Formula & Case & Method & Remark & Result \\
\hline
amorphous Si3N4 with 4.3 NH2 and 4.3 NH per nm² & reaction [C2H3O2]* + MoOF4 → F* + [C2H3O2]MoOF3 at a full inhibitor layer of acetic acid (bound by AcOH + NH2* → C2H3O2* + NH3; 4.3 per nm²), 1.16 nm² cell & optB88-vdW//r2SCAN+rVV10 & not checked against measurements; its edge-sharing tetrahedra may be unusually reactive; its electronic state is in doubt; one patch of a glass that a learned potential made; the by-product is still bonded; the slab has a lower form & reaction energy (from the separated reactants to an intermediate that still holds the by-product) 0.43 eV \\
amorphous La$_{2}$Si$_{2}$O$_{7}$ network & reaction La-O + HF → La-F + H-O of one molecule with one La-O bond, at one 2.38 Å bond picked for a low transition state, with the attacked La bonded to 6 O, and the leaving O to 1 Si and 2 La at angles of 105° and 138° to the bond & r2SCAN on r2SCAN+rVV10 geometries & the same calculation in r2SCAN+rVV10 missed its lab check on reaction energies; a learned potential made the glass; other bonds change too; the search is unsure in glasses with a metal; the molecule falls apart with no barrier; the attacked bond doesn't fully break & reaction energy (from the free gas and the empty glass, negative if favourable) -1.69 eV \\
pristine (100) surface of TiN & reaction C6H6 → C6H5* + H* (by C-H scission, on the surface's metal atoms), 1.16 nm² cell & RPBE//r2SCAN+rVV10 & not checked against measurements; its electronic state is in doubt & reaction energy (from the separated reactants to the adsorbed products) 1.35 eV \\
elementary step Nb(CH$_{3}$)Cl$_{2}$* + * → NbCl$_{2}$* + CH$_{3}$* on Si-terminated NbSi$_{2}$(10$\bar{1}$2) & - & optB88-vdW//rev-vdW-DF2 & this method puts whole depositions too far uphill; the surface itself rearranges & reaction energy (each species adsorbed separately) -0.44 eV \\
TiF* + H* → Ti* + HF* on an Al-terminated Al$_{3}$Ti(110) slab & - & r2SCAN+rVV10//rev-vdW-DF2 & this method puts whole depositions too far uphill & reaction energy (each species adsorbed separately) 2.41 eV \\
decomposition of adsorbed Al(acac)I2 to adsorbed AlI$_{2}$ and an adsorbed acetylacetonate ligand on the Al/Co-terminated (110) surface of CoAl & acac: acetylacetonate & RPBE//rev-vdW-DF2 & this method puts whole depositions too far uphill; an adsorbate has partly split; a bond is so stretched that an adsorbate may be little more than its pieces & reaction energy (each species adsorbed separately) 1.56 eV \\
Cl-terminated Ge(100)-(2×1), one Cl per dimer atom & etch step (*Ge)2(*GeCl)GeCl + Cl(g) → (*Ge)(*GeCl)GeCl2 + *Ge• (Cl• breaking the Ge-Ge back bond), 1.28 nm² cell & HSE06-D3(BJ)//r2SCAN+rVV10 & not checked against measurements; its electronic state is in doubt; without the halogen atom's spin-orbit coupling & reaction energy (from the separated reactants to the product, at the best site found) -1.37 eV \\
amorphous SiO2 with 4.1 OH per nm² & reaction O-H* + Al(iBu)3 → O-Al(iBu)2* + isobutane (Al(iBu)3 = triisobutylaluminium), 1.45 nm² cell & r2SCAN+rVV10 & not checked against measurements; one patch of a glass that a learned potential made; the reference surface relaxed to a lower form; the slab has a lower form & reaction energy (from the separated reactants to the adsorbed products) -2.98 eV; reaction energy (from the separated reactants to the separated products) -2.65 eV; reaction energy (from the separated reactants to the separated products, with the surface annealed) -2.78 eV; desorption energy of the gaseous product 0.32 eV \\
dissociation step C2_ads → 2 C$_{ads}$ on Mo(110) & - & optB88-vdW//rev-vdW-DF2 & not checked against measurements & reaction energy (each species adsorbed separately) 0.21 eV \\
breakdown of CH$_{2}$C already adsorbed on iridium (111) into CH$_{2}$* and adsorbed C & - & rev-vdW-DF2 & not checked against measurements & reaction energy (each species adsorbed separately) 0.69 eV \\
Ru (0001), bare & reaction Ru(EtCp)2 → C14H17Ru* + H* (by C-H scission; Ru(EtCp)2 = bis(ethylcyclopentadienyl)ruthenium) at a full inhibitor layer of 1,2,4-triazole (bound by triazole → C2H3N3*; 3.8 per nm²), 1.57 nm² cell & rev-vdW-DF2//r2SCAN+rVV10 & not checked against measurements; the inhibitors move aside, over an unknown barrier & reaction energy (from the separated reactants to the adsorbed products) -0.05 eV \\
the reaction SiFI* → SiF* + I* on Si-terminated IrSi(011) (axes b < a < c) & - & rev-vdW-DF2 & not checked against measurements & reaction energy (each species adsorbed separately) 0.11 eV \\
phosphosilicate glass with one P to eight Si (modelled as Si32P4O74) & reaction Si-O + H2O → Si-OH + H-O of one molecule with one Si-O bond, at one 1.62 Å bond picked for a low transition state, with the attacked Si bonded to 4 O, and the leaving O to 2 Si at an angle of 132° to the bond & rev-vdW-DF2 on r2SCAN+rVV10 geometries & the same calculation in r2SCAN+rVV10 missed its lab check on reaction energies; the glass is a bond-switching model & reaction energy (from the free gas and the empty glass, negative if favourable) -0.31 eV \\
amorphous silicon nitride with 20 at.% incorporated H (SiN:H, simulated as Si$_{44}$N$_{62}$H$_{26}$) & reaction Si-N + H2S → Si-SH + H-N of one molecule with one Si-N bond, at one 1.79 Å bond picked for a low transition state, with the attacked Si bonded to 1 H and 3 N, and the leaving N to 1 H and 2 Si at angles of 119° and 126° to the bond & PBE0-D3(BJ) on r2SCAN+rVV10 geometries & the same calculation in r2SCAN+rVV10 missed its lab check on reaction energies; the glass is a bond-switching model; includes a lasting rearrangement of the glass & reaction energy (from the free gas and the empty glass, negative if favourable) -0.71 eV \\
cyclo[CCCH$_{2}$CHCHCCHCH]* → cyclo[CCCH$_{2}$CHCCCHCH]* + H* on Al/Ir-terminated IrAl(110) & - & r2SCAN+rVV10//rev-vdW-DF2 & not checked against measurements & reaction energy (each species adsorbed separately) -0.42 eV \\
fragmentation of surface-bound CHNH$_{2}$ into surface-bound NH$_{2}$ and CH on the (001) face of beta-Mo$_{2}$N terminated by molybdenum and nitrogen & - & optB88-vdW//rev-vdW-DF2 & not checked against measurements & reaction energy (each species adsorbed separately) -1.21 eV \\
MoO(OH)Cl$_{2}$_ads → MoO$_{2}$Cl$_{2}$_ads + H_ads on silicon-terminated Mo$_{3}$Si(110) & - & rev-vdW-DF2 & this method puts whole depositions too far uphill & reaction energy (each species adsorbed separately) 0.02 eV \\
amorphous MoO3 with 4.1 OH per nm² (a model of molybdenum's native oxide) & reaction butanal → butanal* (bound by its C and its O), 1.46 nm² cell & optB88-vdW//r2SCAN+rVV10 & not checked against measurements; one patch of a glass that a learned potential made & reaction energy (from the separated reactants to the adsorbed products) -0.68 eV \\
clean m-HfO$_{2}$($\bar{1}$11) & etch step *Hf + *OH + HBr(g) → *Hf-Br + H2O(g) (HBr turning OH into H2O; once the site has reacted with 1 HBr), 1.31 nm² cell & r2SCAN+rVV10 & not checked against measurements; other bonds change too & reaction energy (from the separated reactants to the separated products) -0.18 eV; desorption energy of the gaseous product 0.73 eV \\
scission of CH$_{3}$CH$_{2}$CHCH* into CH$_{3}$CHCHCH* and H* on the (011) face of PtSi terminated by Si (axes b < a < c) & - & r2SCAN+rVV10//rev-vdW-DF2 & not checked against measurements & reaction energy (each species adsorbed separately) -0.91 eV \\
the reaction CCO* → C2* + O* on W(110) & - & r2SCAN+rVV10//rev-vdW-DF2 & not checked against measurements & reaction energy (each species adsorbed separately) -2.57 eV \\
bond-breaking step that turns adsorbed CH$_{3}$NH$_{2}$ into adsorbed CH$_{2}$NH$_{2}$ plus hydrogen adatom on Al/Sc-terminated Al$_{3}$Sc(111) & - & optB88-vdW//rev-vdW-DF2 & not checked against measurements & reaction energy (each species adsorbed separately) 0.14 eV \\
bond-breaking step that turns adsorbed AlH(CH$_{3}$)$_{2}$ into adsorbed Al(CH$_{3}$)$_{2}$ plus hydrogen adatom on Al/Ni-terminated NiAl(110) & - & optB88-vdW//rev-vdW-DF2 & this method puts whole depositions too far uphill & reaction energy (each species adsorbed separately) -0.07 eV \\
the reaction CH3* → CH2* + H* on Rh(111) precovered with 6.0 CH3 per nm² & 1.01 nm² cell & optB88-vdW//rev-vdW-DF2 & not checked against measurements; the search may have missed a lower arrangement of the layer & reaction energy (each species adsorbed separately) -0.26 eV \\